DFT results

Calculations on InGa4N3Bi2 (R3m) with MACE-MPA-0 (machine-learned potential) (remark: without LO-TO splitting) yield an ω_max(Γ) of 601 cm⁻¹.